Calculated properties

Task: estimate the r2SCAN+U result for MnF₄ (#121).
Answer: formation enthalpy -2.41 eV/atom
Experiment gives MnF4 (phase not stated) a formation enthalpy of -1108 kJ/mol (298 K).

Task: estimate the r2SCAN+rVV10 result for Li₂RuH₈ (#121).
Answer: ρ_calc 2.35 g cm⁻³ and atomization energy per atom 2.83 eV/atom

Task: estimate the r2SCAN result for Mo₂MnB₄ (#71).
Answer: formation enthalpy -0.38 eV/atom

Task: estimate the r2SCAN result for La₂MnMoO₆ (#14).
Answer: net magnetization 0.30 μB/atom